{"compound": "amorphous In-Ga-Zn-O (In:Ga:Zn = 5:1:3)", "system": "In atom (bonded to 6 O at 2.13 to 2.37 Å), defect-free, quenched sample 6", "method": "r2SCAN with semicore states", "remark": "such values missed their lab check, which had only other elements; a learned potential made the glass; the sign means little, as η is near 1", "¹¹⁵In NQCC (C_Q) [MHz]": 101}
{"compound": "(0001) surface of β-Si3N4 bearing 6.0 F and 6.0 NH per nm²", "system": "recoil ejection of SiF from the surface, kick along the outward normal to the group SiF as a whole, which has 3 Si-N bonds to the surface and whose Si lies 1.28 Å below the highest atom, 1.50 nm² cell at 0 K, one trajectory after a recoil of 21.86 eV, the departing fragment being the kicked atoms with any ligands that hung on them, less any that have broken away", "method": "r2SCAN molecular dynamics", "fragment magnetic moment from atomic-sphere integration, t = 5.73 fs [μB]": 0.00, "fragment magnetic moment from atomic-sphere integration, t = 11.63 fs [μB]": 0.00, "fragment magnetic moment from atomic-sphere integration, t = 19.05 fs [μB]": 0.17, "fragment magnetic moment from atomic-sphere integration, t = 27.44 fs [μB]": 0.22, "fragment magnetic moment from atomic-sphere integration, t = 37.19 fs [μB]": 0.05, "fragment magnetic moment from atomic-sphere integration, t = 52.19 fs [μB]": 0.14}
{"compound": "Rh(cyclo[C(CH2)CHCHCHCH])/Rh(100)", "method": "rev-vdW-DF2", "remark": "an adsorbate's ring lies on the surface, and has nearly left its metal", "total net Bader charge summed over the adsorbate atoms [e]": -0.18, "adsorption-induced work function shift Δφ for a surface area of 1.16 nm² per adsorbate [eV]": -0.86, "highest-frequency harmonic mode of the adsorbate [cm-1]": 3096}
{"compound": "Al(CH3)2Cl* → Al(CH3)2* + Cl* on F-precovered, Al-terminated Al3Ti(110) (15.0 F/nm²)", "system": "1.4 nm² cell", "method": "harmonic transition-state theory on RPBE//rev-vdW-DF2", "remark": "the surface itself rearranges; the layer rearranges into a higher form than its reference, and a lower one may exist; the layer has a lower arrangement that the search missed; may include a further rebuilding of the surface; only an estimate, as no saddle converged; may be too fast, as any rise to the separated fragments isn't counted", "log10(kf/s⁻¹) at 200 °C": 11.4, "log10(kf/s⁻¹) at 300 °C": 11.6, "log10(kf/s⁻¹) at 400 °C": 11.8}